Computed values

We ran r2SCAN+D3(BJ) on O1-NiO2 (space group P-3m1) (-0.75% uniaxial strain along [1-100]) and found that its average lateral strain is 0.211 %. When Ga2AlPSb2 (space group P3m1) (-0.75% uniaxial strain along [1-100]) is calculated with r²SCAN, the average lateral strain is 0.175 %.